Simulation summary

Calculations on the conversion of adsorbed HCOOH to adsorbed CHOH plus adsorbed oxygen on Ru(0001) covered beforehand by 1.3 COD per nm² (1.59 nm² cell, cod: 1,5-cyclooctadiene) with r²SCAN+rVV10//rev-vdW-DF2 (remark: the same calculation in rev-vdW-DF2 missed its lab check on clean surfaces' barriers; any barrier to entering the layer is left out) yield an energy of the transition state relative to the gas-phase reactant of -0.25 eV.
With rev-vdW-DF2, we obtain for the reaction HCOOH* → HCO* + OH* on Mo(321) precovered with 1.2 PhEt per nm² (1.67 nm² cell, PhEt: ethylbenzene) (remark: this method missed its lab check on clean surfaces' barriers; any barrier to entering the layer is left out) an energy of the transition state relative to the gas-phase reactant of -1.58 eV.
Calculations on adsorbed HCOOH → adsorbed HCOO + adsorbed H on Ir(111) bearing 2.5 Me-amd ligands per nm² (1.61 nm² cell, Me-amd: N,N'-dimethylacetamidinate) with RPBE//rev-vdW-DF2 (remark: the barrier may be too high, as the path starts above the reactants' lowest state; any barrier to entering the layer is left out) yield an energy of the transition state relative to the gas-phase reactant of 0.50 eV.
Calculations on the reaction CH3CH2I* → CH2CH2I* + H* on Rh(111) precovered with 9.9 F per nm² (1.01 nm² cell) with r²SCAN+rVV10//rev-vdW-DF2 (remark: the same calculation in rev-vdW-DF2 missed its lab check on clean surfaces' barriers; the barrier may be too high, as the path starts above the reactants' lowest state; any barrier to entering the layer is left out; the slab's lower magnetic state isn't used) yield an energy of the transition state relative to the gas-phase reactant of -0.89 eV.
Calculations on the reaction Cu(hfac)(cod)* → Cu(cyclo[CH2CH2CHCHCH2CHCHCH])(hfac)* + H* on Al-terminated θ-CuAl2(001) precovered with 13.7 H per nm² (1.83 nm² cell, cod: 1,5-cyclooctadiene, hfac: hexafluoroacetylacetonate) with rev-vdW-DF2 (remark: this method missed its lab check on clean surfaces' barriers; the surface itself rearranges; the layer rearranges into a higher form than its reference, and a lower one may exist; may include a further rebuilding of the surface; any barrier to entering the layer is left out) yield an energy of the transition state relative to the gas-phase reactant of -1.17 eV.